Task: estimate the PBEsol result for V4Fe4BiAs3 (space group P-43m).
Answer: transverse speed of sound in a polycrystal 2.997 km/s and elastic Debye temperature 412.9 K